Simulation summary

* HgO$_3$Zn$_2$ (Fdd2, orthorhombic), (010) face, 10.2 Å film: hybrid DFT (HSE06) calculated band gap 1.78 eV
* C11b Ge$_2$Mo, substitutional Na on the Ge site, 1 in 18: DFT (r2SCAN) density of states within about 0.4 eV of the Fermi level 0.367 states/eV per atom
* Hf2NbAl (Cmcm): hybrid DFT (HSE06) calculated band gap 0.00 eV
* Pb2Cd2S3Te (Pm), neutral Te-on-S antisite (site 2 of 3), 32-atom cell, from the pure elements: hybrid DFT (HSE06) (remark: doubtful: it includes the strain energy of another functional's geometry) formation energy 0.50 eV
* InBiTe2 (R-3m), (11-20) surface, 4.5 Å film: DFT (r2SCAN) surface energy 0.24 J/m2
* C$_6$NbTa$_4$V (P3m1, trigonal), neutral missing Ta atom (site 1 of 4), 48-atom cell, from the pure elements: MS0 (remark: doubtful: it includes the strain energy of another functional's geometry) formation energy 4.45 eV
* Al$_3$EuMg (F222, orthorhombic): SCAN+rVV10 volume 21.9 Å³/atom
* PtSbSr (P$\bar{6}$m2, hexagonal), (11$\bar{2}$0) face, 9.0 Å film: r2SCAN+SOC work function 3.84 eV